crystal & system & functional & remark & activation energy E$_a$ [eV] & E$_a$,rev [eV] \\
\hline
Si(001)-(2×1) with no spectator adsorbates around the reaction site & reaction Ga(CH3)2* → GaCH3* + CH3* (decomposition of an adsorbed fragment; the group's CH3 moves to a surface Si atom that is three or more bonds from its site, and its Ga atom bonds to a surface Si atom that is two bonds from its site) at the two atoms of one dimer (Si-Ga(CH3)2 and Si-CH3), cell cross-section 2.36 nm² parallel to the surface & RPBE//r2SCAN+rVV10 & r2SCAN+rVV10 missed its lab check on barriers; a state with two lone dangling bonds may have a lower, spin-polarized form; the reference surface relaxed to a lower form & 0.31 & 1.10 \\